Task: estimate the r2SCAN result for an O atom (bonded to 2 In and 1 Ga; 2.77 Å from the defect) at interstitial H (charge -1; as H on metal; nearest metals Zn at 1.7 Å, Ga at 1.7 Å, Ga at 3.1 Å, Ga at 3.4 Å and Zn at 3.5 Å) in amorphous In-Ga-Zn oxide (In:Ga:Zn = 2:2:1) (remark: such values missed their lab check; a learned potential made the glass; usually not the lowest form at this charge).
Answer: nuclear quadrupole coupling constant C_Q of ¹⁷O 4.89 MHz and quadrupolar asymmetry 0.84

Task: estimate the PBE0-D3(BJ) result for gaseous SbH2(SH).
Answer: dipole moment 1.51 D, ε_HOMO -7.33 eV, computed E_LUMO − E_HOMO 5.99 eV, zero-point energy (ZPE) 59.6 kJ mol⁻¹, absolute entropy at 298 K (standard state) 293 J/(mol K) and harmonic IR peak position of the most intense band 1957 cm^-1

Q: What does RPBE//rev-vdW-DF2 give for C2H2 on O/Ru(0001) at an O precoverage of 3.9 atoms/nm² (surface cell area 1.02 nm²) (remark: the same calculation in rev-vdW-DF2 missed its lab check on clean surfaces)?
A: The adsorption energy, with more negative values meaning stronger binding is -1.88 eV and the ΔE_ads relative to the clean surface (positive = weaker adsorption) is 0.54 eV.

Task: estimate the r²SCAN+rVV10//rev-vdW-DF2 result for Mo(NH)Br* → MoNBr* + H* on the Mo/N-terminated β-Mo2N(001) surface (remark: this method puts whole depositions too far uphill).
Answer: ΔE_rxn (species adsorbed separately) -0.01 eV

Task: estimate the vdW-DF2 result for [Al(NMe2)3]2 adsorbed on bare Cu(111) (intact molecule, surface coverage 0.67 nm^-2) (remark: the same calculation in r2SCAN+rVV10 missed its lab check).
Answer: Ead (negative values indicate attraction to the surface) -0.80 eV

Task: estimate the harmonic transition-state theory on rev-vdW-DF2 result for H2* → 2 H* on O-precovered Ir(111) (9.7 O/nm²) (surface cell area 1.03 nm²) (remark: this method missed its lab check on clean surfaces' barriers; the barrier may be too high, as the path starts above the reactants' lowest state; a stray imaginary mode, so a lower structure may lie near; the layer rearranges into a higher form than its reference, and a lower one may exist; the search may have missed a lower arrangement of the layer; DFT didn't follow the whole path).
Answer: base-10 logarithm of the forward reaction rate constant in s⁻¹ at 200 °C 7.6, base-10 logarithm of the forward reaction rate constant in s⁻¹ at 300 °C 8.4, base-10 logarithm of the forward reaction rate constant in s⁻¹ at 400 °C 8.9 and log10 of the reactive sticking probability at 300 °C, assuming no blocking by the layer -3.3

Task: estimate the ωB97M-V//ωB97X-D3(BJ) result for gaseous MnF4 (name: manganese tetrafluoride).
Answer: energy of the relaxed cation relative to the cation at the neutral geometry -0.84 eV and energy change of the anion on relaxation from the neutral geometry -1.28 eV

Task: estimate the r²SCAN+rVV10 result for the reaction SiH4 → SiH3* + H* (opening one of the surface's Si-Ge bonds) on H-terminated Si0.5Ge0.5(100)-(2×1) (one H per dimer atom) (1.22 nm² supercell) (remark: one random arrangement of the alloy).
Answer: dTS(Si–Ge) of the bond formed in the reaction 3.33 Å, dTS(H–Si) of the bond formed in the reaction 1.72 Å, Si–H separation at the saddle point for the bond that breaks 1.55 Å, Ge–Si separation at the saddle point for the bond that breaks 3.48 Å and lower bound on the magnitude of the imaginary vibrational frequency at the transition state 155 cm^-1

Task: estimate the scalar-relativistic LDA result for the isolated neutral Os–Pb diatomic system (lowest unrestricted SCF solution located) (remark: unlike r2SCAN's).
Answer: net number of unpaired spins at a separation of 0.45 Å 0.00, net number of unpaired spins at a separation of 0.5 Å 0.00 and net number of unpaired spins at a separation of 1.6 Å 0.00

Q: What does r²SCAN+rVV10 give for an epitaxial Al film lattice-matched in plane to bare cubic TaN(100)?
A: The lattice mismatch strain with respect to the film's own fcc (100) (positive for a film in tension) is 10.0 % and the equi-biaxial in-plane strain referenced to volume-matched bcc (100) (positive = tensile) is -2.0 %.

Q: What does HSE06 on r²SCAN+rVV10 geometries give for the nonpolar orthorhombic Pbcn polymorph of Hf0.5Zr0.5O2 at an Pb cation fraction of 3.12% and a compensating O-vacancy site fraction of 1.56% (cell and ions relaxed to zero stress, single Zr16Hf15PbO63 SQS cell) (remark: not checked against measurements)?
A: The E_HOMO − E_HOMO(polar Pca2_1 phase), anion-aligned is -0.25 eV and the CBO with respect to the polar Pca21 phase, aligned at the anions is 0.04 eV.

Task: estimate the r²SCAN+rVV10 result for Mg-doped wurtzite ZnO with Mg on 41.7% of cation sites (cell and ions relaxed to zero stress, single Zn28Mg20O48 SQS cell).
Answer: volume per cation 23.43 Å^3, c/a ratio 1.586 and ū (cell-averaged internal parameter) 0.3843